Computed values

vdW-DF3-opt2 gives TiRh2Sn (space group No. 139) an electronic DOS in a window of about ±0.2 eV centered on the Fermi energy of 0.615 states/eV per atom and a ⟨v_F⟩ of 2.431 10⁵ m/s.
GAM gives InGaAl4SbAs5 (space group No. 8) (remark: doubtful: the gap is so narrow that the bands may be inverted) a m_e* of 0.04 m_0.
GGA-PBEsol gives Ti4NiCo (space group No. 123) a computed E_g of 0.00 eV.
r2SCAN meta-GGA gives ZrNb2MoN4 (space group P3m1) a unit cell dimension a of 2.991 angstrom and a c-axis length of 11.15 angstrom.
r2SCAN meta-GGA predicts that the (010) surface of Pt3Pd2Ga (space group C2/m) (8.4 Å film) has a γ_surf of 1.81 J/m2.
r2SCAN meta-GGA gives In2Ga4AlSb7 (space group Imm2) a unit cell dimension a of 4.426 angstrom, a b-axis lattice constant of 31.05 angstrom and a c-axis length of 6.246 angstrom.
GGA-PBEsol predicts that InGa4As2Sb3 (space group No. 119) has a lowest Γ-point phonon frequency excluding acoustic modes (imaginary reported as negative) of 33.92 cm^-1.
GGA-PBEsol predicts that Bi2Pd (space group No. 205) has an electronic DOS in a window of about ±0.4 eV centered on the Fermi energy of 0.461 states/eV per atom.
r2SCAN meta-GGA gives iron substituting for vanadium (Fe_V) in VSe (space group No. 63) (on 1 of 16 sublattice sites) a total spin magnetic moment of the cell of 1 μB and a maximum site-projected spin moment of 3.331 μB.
r2SCAN+D4 predicts that BaAg5Ga2 (space group No. 71) has a cell volume per atom of 21.1 Å³/atom.
HSE06 hybrid DFT predicts that the (100) surface of HfNi2Cu (space group I4/mmm) (3.8 Å film) (remark: doubtful: it includes the strain energy of another functional's geometry) has a γ_surf of 2.14 J/m2.
HSE06 hybrid DFT gives a (010) film of SrAg2In5 (thickness t ≈ 12 Å (ordered-cell indices), Ga substitution at the outermost In sites) an electronic DOS in a window of about ±0.2 eV centered on the Fermi energy of 0.330 states/eV per atom.
r2SCAN+SOC gives the (010) surface of Ag2SnSe2Te (space group Cmc21) (11.3 Å film) (remark: doubtful: it includes the strain energy of another functional's geometry) a γ_surf of 0.22 J/m2.
DFT-LDA predicts that a neutral zinc-on-platinum antisite defect (ZnPt) (7-fold site) in Ba3Pt4Zn7 (space group No. 2) (simulation box of 28 atoms) has an electronic DOS in a window of about ±0.4 eV centered on the Fermi energy of 0.433 states/eV per atom.
HSE06 hybrid DFT gives zinc substituting for gold (ZnAu) (site 1 of 2) in BaLaAu4 (space group No. 119) (on 1 of 20 sublattice sites) an electronic DOS in a window of about ±0.4 eV centered on the Fermi energy of 0.441 states/eV per atom.
TPSSh gives SnO2 (space group P6222) a computed E_g of 3.18 eV. Experimentally, SnO2 (tetragonal, P42/mnm) has a band gap of 3.6 eV.
BLYP predicts that the (110) surface of TaRuCoZn (space group F-43m) (8.5 Å film) (remark: doubtful: it includes the strain energy of another functional's geometry) has a γ_surf of 1.84 J/m2.
r2SCAN meta-GGA gives a (0001)-oriented surface of PuCl3 (space group No. 176) (d_slab = 8.3 Å) a maximum site-projected spin moment of 5.004 μB.
r2SCAN meta-GGA gives oxygen substituting for nitrogen (ON) (next to 6 Sc) in Sc6AlN7 (space group No. 148) (on 1 of 14 sublattice sites) a unit cell dimension a of 8.300 angstrom, a c-axis length of 7.688 angstrom, a mean dopant-site bond length (CN = 6) of 2.266 angstrom and a per-atom volume change ΔV/V_0 of -0.478 %.
vdW-DF2 predicts that a (100)-oriented surface of LaAu2In2 (space group No. 139) (d_slab = 6.5 Å) has an electronic DOS in a window of about ±0.2 eV centered on the Fermi energy of 0.703 states/eV per atom.
GGA-PBEsol predicts that potassium substituting for strontium (KSr) (site 2 of 2) in Sr2CuSi (space group No. 160) (on 1 of 26 sublattice sites) has an electronic DOS in a window of about ±0.4 eV centered on the Fermi energy of 0.679 states/eV per atom.
r2SCAN+SOC gives Ta4Nb2Si2C7P (space group Cm) (middle pair) (remark: doubtful: it includes the strain energy of another functional's geometry) a defect–defect interaction energy (negative if attractive) of -2.009 eV.
DFT-LDA predicts that germanium substituting for aluminum (GeAl) in HfCu2Al (space group No. 194) (on 1 of 8 sublattice sites) has an electronic DOS in a window of about ±0.4 eV centered on the Fermi energy of 0.358 states/eV per atom.
r2SCAN meta-GGA predicts that Zr2S (space group Cmcm) has a unit cell dimension a of 3.446 angstrom, a b-axis lattice constant of 5.968 angstrom, a c-axis length of 11.92 angstrom, a D_calc of 5.810 g/cc, an average distance from each atom to its closest neighbor of 2.654 angstrom and an average distance between S and its 6 nearest neighbours of 2.654 angstrom.
HISS+SOC predicts that wurtzstannite Cu2ZnSnS4 has a computed energy of the lowest unoccupied state relative to the highest occupied state of 1.722 eV.
GGA-PBEsol predicts that a (10-10)-oriented surface of NbWMn4 (space group No. 164) (d_slab = 4.1 Å) (remark: doubtful) has a work function Φ of 4.37 eV.
HSE06 hybrid DFT gives Sr3GeO5 (space group No. 215) a computed widest DOS gap near the Fermi level E_F of 3.859 eV and a computed energy of the lowest unoccupied state relative to the highest occupied state of 3.859 eV.
EV93 predicts that a sheet of NpSeO5 (space group P21/m) (2 layers) has a net spin moment of 0.14 μ_B/atom.
rVV10 gives PdSeO3 (space group C2/m) a bulk modulus B of 38 GPa.
GGA-PBEsol gives a neutral titanium-site vacancy (VTi) in Hf3TiN4 (space group No. 65) (simulation box of 32 atoms) an electronic DOS in a window of about ±0.4 eV centered on the Fermi energy of 0.298 states/eV per atom.
HSE06 hybrid DFT gives a neutral hafnium-on-gallium antisite defect (HfGa) in Hf4GaSnN2 (space group No. 187) (32-atom supercell, referenced to the pure elements) (remark: doubtful: it includes the strain energy of another functional's geometry) an E_form of 1.63 eV.
GGA-PBEsol gives a neutral gallium-site vacancy (VGa) in GaAlBN3 (space group No. 4) (36-atom supercell, referenced to the pure elements) (remark: doubtful: the cell isn't fully relaxed) an E_form of 6.31 eV.